Within r2SCAN+D4, AlBNP (Pmm2) (biaxially strained by -3% in the (010) plane) (remark: doubtful) is found to have a strain energy per atom of 15.21 meV per atom. NbP2 (C2/m) (+3.6% [010] uniaxial strain, lateral dimensions fixed) was studied in HSE06, where its strain energy per atom equals 18.01 meV per atom and its uniaxial stress (tension positive) equals 9.648 GPa. GaAl3P2Bi2 (R3m) (+1.5% biaxial strain in the (0001) plane) was studied in PBEsol+D3(BJ), where its strain energy per atom equals 3.856 meV per atom and its mean biaxial stress (tension positive) equals 1.611 GPa. CsAgPo (P4/nmm) (biaxially strained by +3% in the (001) plane) was studied in PBEsol, where its strain energy per atom equals 5.903 meV per atom and its mean biaxial stress (tension positive) equals 0.869 GPa. ThNF (R-3m) (biaxially strained by +2.25% in the (0001) plane) was studied in optPBE-vdW, where its strain energy per atom equals 11.84 meV per atom and its mean biaxial stress (tension positive) equals 5.258 GPa. Within MEAM (force field), 3C-AlN ((001) plane strained biaxially by +2%, remaining dimensions unchanged) is found to have a strain energy per atom of 12.27 meV per atom and a mean biaxial stress (tension positive) of 8.995 GPa. Cs2SnHgBr6 (R-3) (biaxially strained by +1.2% in the (0001) plane) was studied in PBEsol, where its strain energy per atom equals 0.954 meV per atom and its mean biaxial stress (tension positive) equals 0.359 GPa. WMo3Se8 (P-6m2) (-1.5% axial strain in the [11-20] direction) was studied in GFN1-xTB (tight binding) (remark: doubtful: it relaxed to a cell whose proportions differ from the given one's by over 8%), where its strain energy per atom equals 1.934 meV per atom and its uniaxial stress (tension positive) equals -2.122 GPa. Ir5RhSi4 (C2/m) (biaxially strained by +1.2% in the (001) plane) was studied in PET-OMat-S (machine-learned potential), where its strain energy per atom equals 6.424 meV per atom and its mean biaxial stress (tension positive) equals 5.902 GPa. Ta3Nb3As3Sb2P (C2) (biaxially strained by -0.75% in the (001) plane) was studied in r2SCAN+SOC, where its strain energy per atom equals 2.467 meV per atom and its mean biaxial stress (tension positive) equals -2.900 GPa. Within r2SCAN, MgHg3SeTe3 (R3m) ((0001) plane strained biaxially by +1.6%, remaining dimensions unchanged) is found to have a strain energy per atom of 4.982 meV per atom and a mean biaxial stress (tension positive) of 1.433 GPa. SrTiSi2O7 (Cmcm) (+1.5% axial strain in the [001] direction) was studied in SevenNet-l3i5 (machine-learned potential), where its strain energy per atom equals 2.060 meV per atom and its uniaxial stress (tension positive) equals 3.408 GPa. Within Tersoff (force field), SiO2 (C2) (-1.5% axial strain in the [100] direction) is found to have a strain energy per atom of 0.969 meV per atom and a uniaxial stress (tension positive) of -1.072 GPa. Within HSE06, AgSn2 (Fm-3m) ((111) plane strained biaxially by +1.6%, remaining dimensions unchanged) is found to have a strain energy per atom of 4.799 meV per atom and a mean biaxial stress (tension positive) of 1.824 GPa. SnGe2Si5 (P-42m) (+1% axial strain in the [001] direction) was studied in LAK, where its strain energy per atom equals 0.821 meV per atom and its uniaxial stress (tension positive) equals 1.162 GPa. Sr3PdAs4 (Immm) (biaxially strained by +2.4% in the (001) plane) was studied in HSE06, where its strain energy per atom equals 8.993 meV per atom and its mean biaxial stress (tension positive) equals 2.154 GPa. Hg3Zn2Te5 (I-4m2) (+2.4% axial strain in the [001] direction) was studied in BEEF-vdW, where its strain energy per atom equals 1.526 meV per atom and its uniaxial stress (tension positive) equals 0.605 GPa. Within r2SCAN+D3(BJ)-ATM, cubic BAs (F-43m) (+3% uniaxial strain along [001], other dimensions held) is found to have a strain energy per atom of 10.91 meV per atom and a uniaxial stress (tension positive) of 8.490 GPa. YAgSeS (P3m1) (biaxially strained by -1% in the (0001) plane) was studied in PBEsol, where its strain energy per atom equals 1.583 meV per atom and its mean biaxial stress (tension positive) equals -1.077 GPa. Within HSE06, TaNbCuAl3 (R3m) (-1% axial strain in the [1-100] direction) is found to have a strain energy per atom of 1.546 meV per atom and a uniaxial stress (tension positive) of -3.156 GPa. Within PBEsol, Cd2GeSe4 (I-42m) ((001) plane strained biaxially by +2.4%, remaining dimensions unchanged) is found to have a strain energy per atom of 5.592 meV per atom and a mean biaxial stress (tension positive) of 1.292 GPa. Within PBEsol, MgTiN2 (R-3m) (biaxially strained by +1% in the (0001) plane) is found to have a strain energy per atom of 3.115 meV per atom and a mean biaxial stress (tension positive) of 5.361 GPa. SrLaAsS (R3m) (shear strain of +5.4% between the [11-20] and [0001] directions) was studied in r2SCAN+D3(BJ)-ATM, where its strain energy per atom equals 11.71 meV per atom and its shearing stress equals 2.422 GPa. Within r2SCAN, Pd2CuSn (I4/mmm) (biaxially strained by -3% in the (010) plane) (remark: doubtful) is found to have a strain energy per atom of 8.334 meV per atom.